First-principles data

Rb2Li2ThO4 (space group C2/m, monoclinic) | r2SCAN+D4 (remark: without LO-TO splitting) | highest optical phonon frequency at Γ: 571 1/cm
InGa3P3As (space group Amm2), -1% uniaxial strain along [001] | GFN1-xTB (tight binding) | strain energy per atom: 0.456 meV/atom | uniaxial stress σ (positive in tension): -0.611 GPa
Pb3GeSSe3 (space group Cm) | hybrid DFT (HSE06) | Ge-site bond length averaged over the 6 nearest neighbours: 2.939 Å
TiNi3 (space group Pm-3m, cubic), at the lattice parameters of TiRh3 | DFT (PBEsol) (remark: without LO-TO splitting) | highest optical phonon frequency at Γ: 158 1/cm
InGa3AlN5 (space group R3m, rhombohedral), under biaxial strain of +0.8% in the (0001) plane | hybrid DFT (HSE06) (remark: without LO-TO splitting) | highest optical phonon frequency at Γ: 790 1/cm
Cd8S3Se5 (space group R3m, rhombohedral) | PET-OMat-S+D3(BJ) (machine-learned potential) | mean phonon thermal conductivity κ_ph at a temperature of 300 K: 4.894 W/(m K) | κ_L perpendicular to c at room temperature: 5.060 W/(m K) | lattice thermal conductivity parallel to c (300 K): 4.563 W/(m K) | average lattice thermal conductivity of the isotopically pure crystal at room temperature: 5.004 W/(m K)
PbCdZn6Se8 (space group P-42m, tetragonal) | HSE12s | calculated band gap: 1.09 eV
LaCuSnS3 (space group P2_1/m, monoclinic), +2% biaxial strain in (001), no Poisson relaxation | DFT (PBEsol) | lowest optical-branch frequency at the BZ center (negative for an imaginary mode): 46.85 1/cm | orientationally averaged electronic relative permittivity ε_r,∞: 8.913 | polarization-averaged long-wavelength refractive index: 2.985
Ag2Ga2STe3 (space group C2, monoclinic), at 3 GPa | AM05 | calculated band gap: 0.59 eV
W3Pd (space group Pm-3n) | DFT (PBEsol) | isotropic Poisson ratio (VRH): 0.344 | longitudinal acoustic velocity (polycrystalline average): 4.966 km s⁻¹ | transverse wave speed c_T in a polycrystalline solid: 2.421 km s⁻¹ | elastic-constant Debye temperature T_D: 325.7 K
Pt6InGe (space group P4/mmm, tetragonal) | r2SCAN+rVV10 (remark: doubtful: it includes the strain energy of another functional's geometry) | formation energy: -0.36 eV per atom
RbMgN3O6 (space group R3, rhombohedral), at the lattice parameters of CsMgN3O6 | hybrid DFT (HSE06) | calculated band gap: 4.70 eV
Hf3Zn (space group Pm-3m) | PET-OMat-S (machine-learned potential) (remark: without LO-TO splitting) | highest optical phonon frequency at Γ: 152 1/cm
AgPt2Cu (space group Pmmm, orthorhombic) | DFT (PBEsol) | K_0: 205 GPa
LiAgGa2S4 (space group I-42m, tetragonal) | hybrid DFT (HSE06) | calculated band gap: 2.60 eV
half-Heusler TiRhSb | PET-OMAD-S (machine-learned potential) | Hill-averaged shear modulus G_H: 51.67 GPa | VRH Young's modulus: 137.5 GPa | elastic constant C11: 198.3 GPa | elastic constant C12: 104.0 GPa | elastic constant C44: 54.92 GPa | isotropic Poisson ratio (VRH): 0.331
Sc2Ga2AlN5 (space group R3m, rhombohedral) | DFT (PBEsol) | elastic-constant Debye temperature T_D: 744.9 K
Mg3Rh4Al (space group P4/mmm) | mBEEF | electronic density of states near the Fermi level (within about 0.2 eV): 0.368 states/eV per atom
AuAg3In2 (space group Pm, monoclinic) | hybrid DFT (HSE06) | lowest optical-branch frequency at the BZ center (negative for an imaginary mode): 43.33 1/cm
BaSn3Te4 (space group Pm-3m) | MS-PBEl (remark: doubtful: the gap is so narrow that the bands may be inverted) | hole conductivity effective mass (directional harmonic mean): 0.047 m_e
CsK2Au3Bi2 (space group R-3m, rhombohedral) | LDA (VWN) | calculated band gap: 0.87 eV
Sc4Ir2Au (space group R-3m, rhombohedral) | r2SCAN+SOC | cell volume per atom: 19.2 Å³ per atom
CoAl2 (space group P4/mmm) | HSE12 | electronic density of states near the Fermi level (within about 0.4 eV): 0.221 states/eV per atom | highest Gamma-point phonon wavenumber of the calculated cell: 426.2 1/cm
tetragonal KN3 (space group I4/mcm, tetragonal), uniaxial [100] strain of -3%, laterally clamped | DFT (r2SCAN) | calculated minimum direct band gap: 4.660 eV